Simulation summary

crystal  symmetry  experiment  method  formation energy [eV/atom]
Pd6ScTi  No. 123  -  r²SCAN  -0.78
BiGaPSr2  No. 11  -  r2SCAN+rVV10  -0.91
BiCsGeO4  No. 11  -  r²SCAN  -1.68
NbPt6Sc  No. 123  -  r²SCAN  -0.92
B4CaSe7  No. 31  -  r²SCAN  -0.48
BCl2I3Nd4  No. 12  -  r2SCAN+rVV10  -1.58
Li2MnS4Si  No. 82  -  r²SCAN  -1.20
Ba2Ir2Sn3Zn  No. 8  -  r²SCAN  -0.54
MoNi6Zn  No. 123  -  r²SCAN  -0.11
Ge4Nb3Sc2  No. 62  -  r²SCAN  -0.79
Au3Ga2Sr2  No. 63  -  r²SCAN  -0.70
Cu3Zn  No. 221  Cu3Zn (phase not stated): formation enthalpy -30.1 kJ/mol (298 K)  r²SCAN  -0.08
BiFePd6  No. 123  -  r²SCAN  -0.19
Ce3LaRb4S8  No. 166  -  r2SCAN+rVV10  -2.14
CsK3Cd2H8  P-3m1  -  r²SCAN  -0.18
YCm3(PO4)4  No. 8  -  r²SCAN  -3.18